Simulation summary

Crystal; Space group; System; Functional; Remark; Substitution energy [eV]
GeGa2O4; Ama2; F incorporated on the O sublattice (F_O) (site 1 of 3), 1 out of 24; r²SCAN; -; 1.41
AlCoRuHf; F-43m; Ga incorporated on the Al sublattice (Ga_Al), 1 out of 8; MACE-MPA-0 (machine-learned potential); -; 0.49
SnTi2; P63/mmc; Cu incorporated on the Sn sublattice (Cu_Sn), 1 out of 12; HSE; doubtful; 1.42
CaBaTe4; P4/nbm; Sr incorporated on the Ca sublattice (Sr_Ca), 1 out of 8; HSE; doubtful: it includes the strain energy of another functional's geometry; -0.28
Ga3Al2P2As3; C2; Fe substituting for Ga (next to 3 As and 1 P), 1 in 9; HSE; -; 1.36
orthorhombic perovskite lanthanum gallate; -; Ge incorporated on the O sublattice (Ge_O) (site 1 of 2), 1 out of 24; HSE; -; 9.01
3R-silver indium oxide; -; Lu incorporated on the In sublattice (Lu_In), 1 out of 7; HSE; doubtful: it includes the strain energy of another functional's geometry; -4.83
LaBaTe2; P4/mmm; S incorporated on the Te sublattice (S_Te) (next to 4 Ba and 2 La), 1 out of 16; GGA-PBEsol; -; -0.72
Cu2Ag3; P4mm; Pd incorporated on the Cu sublattice (Pd_Cu) (site 4 of 4), 1 out of 16; r²SCAN; -; -0.53
VTa3Hf2C6; P3m1; Sc incorporated on the Hf sublattice (Sc_Hf) (site 2 of 2), 1 out of 8; GGA-PBEsol; -; 0.32
stannite CZTSe; -; Ga incorporated on the Cu sublattice (Ga_Cu), 1 out of 10; GGA-PBEsol; doubtful; 0.21
C15 Co2Ti; -; Sc incorporated on the Co sublattice (Sc_Co), 1 out of 16; r2SCAN+rVV10; doubtful: it includes the strain energy of another functional's geometry; 1.19
Al5GaAs5Sb; Pm; Sn incorporated on the As sublattice (Sn_As) (site 5 of 5), 1 out of 20; PET-OMat-S (machine-learned potential); -; 1.89
AlN; Fm-3m; As substituting for Al, 1 in 27; PET-OMat-S (machine-learned potential); -; 5.89
Cu5AuPt2; I4/mmm; Zn incorporated on the Cu sublattice (Zn_Cu) (next to 8 Cu and 4 Pt), 1 out of 20; GGA-PBEsol; -; -0.73
Rh2Mn3Se8; C2/m; Ir incorporated on the Rh sublattice (Ir_Rh), 1 out of 4; GGA-PBEsol; not the ground state; 0.58
BaAuZnIn; R3m; Hg substituting for In, 1 in 8; r²SCAN; -; 0.09
Mo3TiSe4Te4; P3m1; Bi incorporated on the Se sublattice (Bi_Se) (site 2 of 4), 1 out of 12; r²SCAN; doubtful: it includes the strain energy of another functional's geometry; 1.83
GaInCdO4; Cm; N incorporated on the O sublattice (N_O) (next to 2 Cd, 1 Ga and 1 In), 1 out of 16; SevenNet-l3i5 (machine-learned potential); -; 4.22
AlV7; R-3m; Zn incorporated on the Al sublattice (Zn_Al), 1 out of 4; r²SCAN; -; 0.67
Sn2Ni9Sb; P4/mmm; Pt incorporated on the Ni sublattice (Pt_Ni) (site 4 of 4), 1 out of 36; r²SCAN; -; -0.22
Ra2ScCuO4; P4/mmm; Mn substituting for Sc, 1 in 4; r2SCAN+rVV10; -; 4.26
Rb2PoBr6; Fm-3m; Sb incorporated on the Po sublattice (Sb_Po), 1 out of 4; GGA-PBEsol; -; 0.09
Ni3PtCoFe3; P4mm; Li incorporated on the Ni sublattice (Li_Ni) (next to 4 Fe, 4 Ni and 4 Pt), 1 out of 12; PET-OMat-S (machine-learned potential); -; -0.15
AlGaCu4TiSc; P4/mmm; Pb incorporated on the Al sublattice (Pb_Al), 1 out of 4; GGA-PBEsol; -; 1.73
AgPtZrMg; F-43m; Ti incorporated on the Zr sublattice (Ti_Zr), 1 out of 8; r²SCAN; -; 0.43
ThBrCl; P21/m; I incorporated on the Br sublattice (I_Br), 1 out of 8; HSE06+D3(BJ); -; 0.50
CaTiGe2O7; C2; N substituting for O (site 2 of 4), 1 in 21; LDA; doubtful: it includes the strain energy of another functional's geometry; 4.75
Mn2NbZr; Fm-3m; Ta incorporated on the Nb sublattice (Ta_Nb), 1 out of 8; GGA-PBEsol; -; -0.21
BiBa2I; R-3m; Ca incorporated on the Ba sublattice (Ca_Ba), 1 out of 14; HSE; doubtful: it includes the strain energy of another functional's geometry; 0.58
ScY3O6; R-3; Zn incorporated on the Sc sublattice (Zn_Sc) (site 1 of 2), 1 out of 4; HSE; doubtful: it includes the strain energy of another functional's geometry; 8.30
ZnFe2Ba3O9; P-3m1; K incorporated on the Ba sublattice (K_Ba) (site 1 of 2), 1 out of 6; r²SCAN; doubtful: two programs disagree under PBEsol; 4.73